Calculated properties

We ran HSE06 on Al3PAs2 (P6_3mc, No. 186) and found that its computed smallest direct gap is 2.661 eV.
We ran r2SCAN on VRhZn (P4/nmm, No. 129) (remark: doubtful: the average over energy may be far from the value at the Fermi level itself, and can even change the other way) and found that its density of states within about 0.2 eV of the Fermi level is 0.644 states/eV per atom.
We ran PET-OMAD-S (machine-learned potential) on pyrite-type GeN2 (Pa-3, No. 205) and found that its volume is 8.6 Å³ per atom.
We ran PET-MAD-S 1.6 (machine-learned potential) on LiY2Ag (P4/mmm, No. 123) and found that its elastic constant C44 is 25.47 GPa, its Poisson's ratio (Hill average) is 0.285, its longitudinal speed of sound in a polycrystal is 3.807 km/s, its transverse speed of sound in a polycrystal is 2.087 km/s and its elastic Debye temperature is 238.3 K.
We ran HSE06 on Cu2CdGeS2Se2 (Fmm2, No. 42) and found that its formation energy is -0.50 eV per atom.
We ran PET-OMat-S (machine-learned potential) on CoNiHg2 (P4/mmm, No. 123) (remark: not the ground state) and found that its lowest optical phonon at the zone centre (negative if imaginary) is 80.18 cm⁻¹.
When herzenbergite (SnS) (+1% uniaxial strain along [001]) is calculated with HISS, the computed band gap is 1.54 eV. In experiments on unstrained SnS (orthorhombic, Pnma), the band gap is 1.08 eV (single crystal, 300 K, indirect, optical absorption).
When half-Heusler HfPtGe is calculated with PBEsol, the bulk modulus is 164 GPa.